DFT results

Within spin-polarised G0W0@HSE06 (with r2SCAN+U's spin-orbit coupling added), orthorhombic Mg3MnO4 (space group Cmmm) (start: HSE06) is found to have a band gap by G0W0 from HSE06 with spin-orbit coupling of 5.23 eV, a splitting of the conduction edge between the spins by G0W0 from HSE06 with spin-orbit coupling of 0.00 eV and a margin from the conduction edge up to the lowest empty d level by G0W0 from HSE06 with spin-orbit coupling of 2.04 eV.
Within r2SCAN+rVV10, Ca5Sn2As6 (space group Pbam) is found to have a bulk modulus of 50 GPa.
Within DFT (r2SCAN), α-quartz-type ferric phosphate is found to have a net moment of 0.00 μB per atom.
Within HSE06 (on a learned potential's structures, which DFT didn't relax again where its forces were small, with any size correction from that potential's own relaxations, and in HSE06's lattice), MnSn2O5 (space group P-1) is found to have a migration barrier for interstitial Cu along the easiest path, by HSE06 of 0.25 eV.